According to scalar-relativistic r2SCAN, a neutral N atom interacting with a neutral P atom in vacuum (best candidate found for the electronic ground state) has a highest occupied one-electron energy level at an internuclear separation of 0.8 Å of -3.26 eV, a highest occupied one-electron energy level at an internuclear separation of 0.9 Å of -4.93 eV, a highest occupied one-electron energy level at an internuclear separation of 1 Å of -6.15 eV, a highest occupied one-electron energy level at an internuclear separation of 1.1 Å of -6.90 eV, a highest occupied one-electron energy level at an internuclear separation of 1.2 Å of -7.39 eV and a highest occupied one-electron energy level at an internuclear separation of 1.3 Å of -7.72 eV.
According to r2SCAN with HSE06 band edges, interstitial Cr in alpha-Ga2O3 (R-3c) (remark: a lower state may be missing; a further charge may be stable) has a lower end of the stable charge-state range of 1 e.
According to HISS, a Si dangling bond (backed by three Si, a centre of the Pb family) near the interface of SiO2/Si(110) (0.9 Å into the Si from interface 1, total charge 0, reaction: Si• + H2 → Si-H + H) (remark: one path at one site in one model; the released atom ends up bonded, not free; the same calculation in HSE06 missed its lab check) has an IS energy referenced to the separated reactants, neutral dangling bond and gas-phase H2 of 0.28 eV, an E_TS − E(DB⁰) − E(H2, gas) of 1.21 eV, a final-state energy relative to the isolated neutral dangling bond and gas-phase H2 of 0.39 eV and an asymptotic reaction energy (separated reactants to separated products) of 1.03 eV.
According to r2SCAN+rVV10, a shorted metal-ferroelectric-metal structure of Pca2_1 Hf0.5Zr0.5O2(111) with Ru(0001) as top and bottom electrodes (6 cation layers, ordered alloy, hcp Ru strained to match the film, abrupt interfaces, single domain, P referenced to cubic fluorite, 1/2 extra O per outermost cation at the top interface, P pointing away from that interface) (remark: not checked against measurements; includes any change in the interface's reconstruction) has a ΔE vs. stoichiometric interface (ref. O2, 0 K, no correction) of -2.53 eV per O added.